DFT results

BaMg3O4 (Cmmm, no. 65) by hybrid DFT (HSE06) => volume 12.3 Å³/atom